crystal	symmetry	theory	result
rhombohedral ZrCu9In2	R-3m	r2SCAN meta-GGA	Zr 4d electron count per atom (filled states) 3.2; occupied Zr 4d band centre relative to EF -2.32 eV; Cu 3d electron count per atom (filled states) 9.7; occupied Cu 3d band centre relative to EF -3.16 eV; In 5s electron count per atom (filled states) 1.2; occupied In 5s band centre relative to EF -6.01 eV
monoclinic Cs5Mn2S6	C2/c	r2SCAN+rVV10	Cs 5p electron count per atom (filled states) 6.0; occupied Cs 5p band centre relative to EF -8.79 eV; Mn 3d electron count per atom (filled states) 5.4; occupied Mn 3d band centre relative to EF -2.97 eV; S 3p electron count per atom (filled states) 5.0; occupied S 3p band centre relative to EF -2.37 eV
orthorhombic SrMnZr2N4	Cmcm	r2SCAN meta-GGA	Mn 3d electron count per atom (filled states) 5.3; occupied Mn 3d band centre relative to EF -3.00 eV; Zr 4d electron count per atom (filled states) 2.2; occupied Zr 4d band centre relative to EF -4.10 eV; N 2p electron count per atom (filled states) 4.3; occupied N 2p band centre relative to EF -3.93 eV
monoclinic Mn3OF5	P2/m	r2SCAN+U	Mn 3d electron count per atom (filled states) 5.0; centroid of the occupied Mn 3d PDOS (E_VBM = 0) -3.31 eV; O 2p electron count per atom (filled states) 5.1; centroid of the occupied O 2p PDOS (E_VBM = 0) -3.62 eV; F 2p electron count per atom (filled states) 5.7; centroid of the occupied F 2p PDOS (E_VBM = 0) -5.69 eV
tetragonal La7Ni2Ag	P4/mbm	r2SCAN meta-GGA	La 5d electron count per atom (filled states) 2.3; occupied La 5d band centre relative to EF -1.26 eV; La 4f electron count per atom (filled states) 0.1; occupied La 4f band centre relative to EF -1.11 eV; Ni 3d electron count per atom (filled states) 8.8; occupied Ni 3d band centre relative to EF -2.01 eV
tetragonal PdCuZnAl	P4mm	r2SCAN meta-GGA	Pd 4d electron count per atom (filled states) 9.5; occupied Pd 4d band centre relative to EF -3.85 eV; Cu 3d electron count per atom (filled states) 9.8; occupied Cu 3d band centre relative to EF -3.73 eV; Zn 3d electron count per atom (filled states) 10; occupied Zn 3d band centre relative to EF -7.69 eV
trigonal VMn3Ga2C2	P3m1	r2SCAN meta-GGA	V 3d electron count per atom (filled states) 3.9; occupied V 3d band centre relative to EF -2.63 eV; Mn 3d electron count per atom (filled states) 5.6; occupied Mn 3d band centre relative to EF -3.02 eV; Ga 4s electron count per atom (filled states) 1.2; occupied Ga 4s band centre relative to EF -6.79 eV
monoclinic Pt2AlSn	P21/m	r2SCAN meta-GGA	Pt 5d electron count per atom (filled states) 9.0; occupied Pt 5d band centre relative to EF -3.93 eV; Al 3p electron count per atom (filled states) 2.0; occupied Al 3p band centre relative to EF -4.30 eV; Sn 5s electron count per atom (filled states) 1.5; occupied Sn 5s band centre relative to EF -7.61 eV